Computed values

Compound & Space group & Functional & Result \\
\hline
monoclinic Nb$_2$O$_2$(Se$_2$O$_5$)(SeO$_3$)$_2$ & No. 7 & r2SCAN & ΔE$_f$ -1.53 eV/atom \\
Hg5Se4S & P3m1 & r2SCAN+rVV10 & magnetization M 0.00 μB per atom \\